At the r2SCAN level, BaPtSnSi2 (I4mm) shows a permittivity at 633 nm (ε1) of 4.9 and a permittivity at 633 nm (ε2) of 16.